{"formula": "La2GaSbTe6", "sg": "No. 8", "xc": "r2SCAN+D3(BJ)", "mean distance from the Ga site to its 3 nearest neighbours [Å]": 2.612}